First-principles data

Crystal & Case & Theory & r(H–F) for the bond made in the reaction [Å] & Mayer bond order of the H–F bond formed in the reaction \\
\hline
pre-reaction complex of the gas-phase protolysis HfHF$_3$ + H$_2$ → HfH$_2$F$_2$ + HF & 2S+1 = 1 & ωB97X-D3(BJ) & 2.60 & 0.00 \\